compound; symmetry; case; functional; remark; formation energy [eV]
SbTe2I; Pmma, orthorhombic; neutral vacancy on the I sublattice, 32-atom cell, from the pure elements; DFT-r2SCAN; doubtful; 1.53
Ti6CN5; P-1, triclinic; neutral vacancy on the N sublattice (site 3 of 3), 24-atom cell, from the pure elements; DFT-PBEsol; -; 2.94